| formula | symmetry | theory | result | measured |
|---|---|---|---|---|
| KBaRuO4 | C2/m | r2SCAN | formation energy per atom -1.91 eV per atom | - |
| Ag2YBiS4 | No. 166 | r2SCAN+rVV10 | volume 21.4 Å^3/atom | - |
| U2Si | No. 62 | r2SCAN | volume 20.3 Å^3/atom | - |
| KVCl3 | No. 194 | HSE06 | calculated E_gap 4.35 eV | - |
| Sr2NiF7 | No. 12 | r2SCAN+U | highest magnetic moment on any atom 0.91 Bohr magnetons; μ_0M 0.00 T; energy gain of the FM state over the most stable alternative spin configuration -71.3 meV per magnetic atom | - |
| LiMnCrF6 | P42nm | HSE06 | net magnetization 0.00 μB/atom | LiMnCrF6 (phase not stated): saturation moment per atom = 0.456 μB (4.2 K) |
| HgReF6 | No. 83 | r2SCAN | ρ_calc 5.75 g/cc; energy above the lowest-energy combination of other phases 121 meV per atom; cohesive energy E_c 3.63 eV per atom | - |
| Ti2Cl5 | No. 8 | r2SCAN+U+rVV10 | formation energy per atom -1.85 eV per atom | - |
| Nb3Mo2Re3 | No. 155 | r2SCAN | ρ_calc 13.08 g/cc; cohesive energy E_c 6.72 eV per atom; density of states at the Fermi level 0.52 per eV per atom | - |
| Rb2YBiS4 | No. 10 | HSE06 | calculated E_gap 2.74 eV | - |
| Cr2OCl2 | No. 12 | r2SCAN+U | calculated min. direct gap 1.69 eV | - |
| CoMnGaO4 | No. 74 | r2SCAN+U+rVV10 | net magnetization 0.00 μB/atom | - |